With DFT (PBEsol), we obtain for ordered Sc₀.₂₅Al₀.₂₅Ga₀.₅N (Pm) (+1.8% shear, axes [001] and [100]) a mean NN distance of 1.929 Å, a min. Sc–1NN distance of 2.021 Å and a distance from scandium to the furthest atom in its first coordination sphere of 2.117 Å. With GFN1-xTB (tight binding), we obtain for TiSi6C7 (R3m) (+0.75% biaxial strain in the (0001) plane) an electron effective mass of 1.64 m₀. With DFT (PBE), we obtain for W2CrO9 (P4/mmm) (on the lattice of W2MoO9) a calculated band gap of 0.00 eV. Calculations on Mg3Fe2Ga7 (C2/c) with DFT (PBE) yield a magnetization M of 0.00 μB per atom. Calculations on ordered Sc₀.₇₅Ga₀.₂₅N (R3̄m) with HSEsol yield a calculated minimum direct band gap of 2.685 eV. Calculations on WTiMo2Te8 (Pmm2) (+0.75% uniaxial strain along [100]) with r2SCAN meta-GGA yield a near-Fermi-level density of states (DOS, window half-width ≈ 0.4 eV) of 0.380 states/eV per atom. With DFT (PBE), we obtain for the vanadium iron tin germanide VFe₅Sn₂Ge₂ (Cm) a mean bond length between the V site and its 11 nearest neighbours of 2.623 Å. Calculations on the lanthanum nickel silicide LaNi₂Si₃ (P6/mmm) ((0001) biaxial strain, ε = +1.6%) with PET-OMAD-S (machine-learned potential) yield an energy relative to the unstrained structure of 5.435 meV atom⁻¹ and an average of the two in-plane principal stresses (tension taken as positive) of 3.574 GPa. Calculations on the magnesium zinc oxide Mg₂ZnO₃ (P3̄m1) with HSE06@PBE yield a calculated minimum direct band gap of 5.086 eV. Calculations on the calcium aluminum bismuth oxide Ca₂AlBiO₆ (Fm3̄m) (at 6 gigapascals) with PBE0@PBE yield a calculated band gap of 3.48 eV. Calculations on the lanthanum aluminum scandium oxide LaAl₂ScO₆ (P3m1) with GW (G0W0@PBEsol) yield a calculated band gap of 4.32 eV. Calculations on WMo₂S₄Se₂ (P3m1) (uniaxially strained by +2.25% along [11̄00]) with DFT (PBE) yield a calculated band gap of 0.38 eV. Calculations on the sodium lanthanum titanium oxide NaLaTi₂O₆ (Amm2) (in the NaLaHf₂O₆ lattice) with MS2 yield a calculated band gap of 2.73 eV. With PBE+D3(BJ), we obtain for ordered P₂S₁.₅Se₁.₅ (Cm) ((001) biaxial strain, ε = -1.2%) (remark: doubtful) a near-Fermi-level density of states (DOS, window half-width ≈ 0.2 eV) of 0.087 states/eV per atom. Calculations on B₇N₄P₃ (R3m) ((0001) biaxial strain, ε = +0.75%) with DFT (PBEsol) yield a calculated band gap of 0.00 eV. Calculations on LiC (Immm) (+2% biaxial strain in the (010) plane) with GLLB-SC (remark: doubtful: the differences between the cells may be largely numerical noise or rounding) yield a hole effective mass (harmonic mean over directions) of 2.495 m₀.